{"formula": "a-SiO2 terminated by OH at an areal density of 4.1 nm⁻²", "case": "band of the Si-O stretch of OH bonded to Si (mixed with the Si-O stretch of O bonded to Hf and Si; motion of the slab's own bonds; 2 modes per cell) at the reacting site after the step O-H* + O-Hf(C5H5)(NMe2)2* → (O)2Hf(C5H5)(NMe2)* + HNMe2 (earlier: HfCp(NMe2)3 binds at O-H and loses NMe2 as HNMe2), A_cell = 1.5 nm²", "xc": "rev-vdW-DF2", "remark": "one small patch, and a learned potential made the glass; the product may have lower forms", "mean length of the bonds involved in the stretch [Å]": 1.620}
{"formula": "NH2/NH-terminated β-Si3N4(0001) (6.0 NH2 nm⁻², 6.0 NH nm⁻²)", "case": "band of the antisymmetric N-H stretch of hydrogen-bonded NH2 bonded to Si (one mode per cell) at the reacting site after the step N-H* + Hf(MeCp)2Me(OMe) → N-Hf(MeCp)2(OMe)* + CH4, A_cell = 1.5 nm²", "xc": "rev-vdW-DF2", "remark": "the product may have lower forms", "mean length of the bonds involved in the stretch [Å]": 1.020}
{"formula": "Si(111), with one OH on each top Si atom", "case": "band of the Si-O stretch of OH bonded to Si (mixed with the motion of the slab's own bonds; one mode per cell), 1.2 nm² cell", "xc": "rev-vdW-DF2", "remark": "an idealized termination", "mean length of the bonds involved in the stretch [Å]": 1.688}